Computed values

Q: What does HSEsol give for the Y6AlSb2(10-10) surface [P-62m, no. 189] (21.2 Å slab)?
A: The density of states within about 0.2 eV of the Fermi level is 0.828 states/eV per atom.

Q: What does rev-vdW-DF2 give for Cr substituting for Ga in β-GaSe [P63/mmc] (1 in 16) (remark: doubtful)?
A: The substitution energy is 1.80 eV.